First-principles data

| Crystal | Space group | System | Functional | Remark | Result |
|---|---|---|---|---|---|
| TiCl4 + SiH3 → TiCl3 + SiH3Cl reaction with all species adsorbed on Si/Ti-terminated Ti5Si3(0001) | - | - | harmonic transition-state theory on r²SCAN+rVV10//rev-vdW-DF2 | the same calculation in rev-vdW-DF2 missed its lab check on barriers; run without spin, with rev-vdW-DF2's change with spin added; the program warned about an electronic state; a much lower path may exist; only an estimate, as no saddle converged; further bonds break past the saddle | log10(kf/s⁻¹) at 200 °C, per site at unit coverages -21.3; log10(kf/s⁻¹) at 300 °C, per site at unit coverages -15.1; log10(kf/s⁻¹) at 400 °C, per site at unit coverages -10.8; log10 of the reverse reaction rate per site in s⁻¹ at unit coverages and 300 °C -22.3 |
| WC (tungsten carbide) | P-6m2 | phosphorus in an interstitial position (P(i)), most stable configuration, P chemical potential from PH3 (reactant) and H2 (product) | r²SCAN+rVV10 on rescaled r²SCAN geometries | not checked against measurements; the small cell strains the interstitial, raising its energy | energy of solution ΔE_sol (ZPE not included) 5.89 eV; dissolution energy with r2SCAN zero-point correction 5.74 eV |